Calculated properties

Task: estimate the RPBE//rev-vdW-DF2 result for H2 adsorbed on Ru(0001) precovered with 1.9 dmbd per nm² (1.59 nm² cell, dmbd: 2,3-dimethylbutadiene) (remark: the same calculation in rev-vdW-DF2 missed its lab check on clean surfaces; an adsorbed state may be short-lived; it may split as it lands; the clean surface's cell may differ in width).
Answer: adsorption energy difference from the bare surface (positive if weaker) 0.14 eV